compound	space group	system	functional	remark	principal ¹⁸¹Ta hyperfine value (smallest in size) [MHz]	principal ¹⁸¹Ta hyperfine value (middle in size) [MHz]	principal ¹⁸¹Ta hyperfine value (largest in size) [MHz]
zinc blende SiGe	No. 216	Si-site Ta, an ordered alloy, charge -1, spin 1, about Td symmetry, nucleus: Ta with 4 Ge at 2.52 Å, part of the defect and with the most spin	HSE06	transition-metal guests' couplings missed their lab check; much of the isotropic part may be the PAW potential's error; the PAW potential made test molecules' isotropic parts too large; the orbital term is left out, and may be large; the isotropic part lacks core polarization; in a test radical the isotropic part was over 25% off the all-electron value	-105	-105	-105